bare Pt(111) surface, one impact of a neutral 4 eV Xe atom, incident at 45° from the normal, on a line that passes 1.17 Å from Pt at the top and 1.94 Å from Pt at the top, slab at 0 K
functional: r2SCAN molecular dynamics
remark: not checked against measurements; one trajectory, not a mean
kinetic energy Ek of Xe after scattering from the surface: 2.28 eV
percentage of initial kinetic energy retained by the reflected xenon: 57.0 %
angle of emergence of the backscattered Xe from the normal: 51 deg
scattering angle of reflected Xe relative to the incident direction: 85 deg